Simulation summary

| compound | space group | functional | calculated min. direct gap [eV] | observed |
|---|---|---|---|---|
| red copper oxide | C2/m, #12 | r²SCAN+U+rVV10 | 0.92 | Cu2O (cuprite, Pn-3m): band gap = 2.2 eV |